DFT results

We ran r²SCAN on Yb4Al6PoO12 [I-43m] and found that its volume is 16.9 Å3/atom. When Cl8 K3 Na3 Sc1 [R3̄m] is calculated with r²SCAN+rVV10, the volume is 26.8 Å3/atom.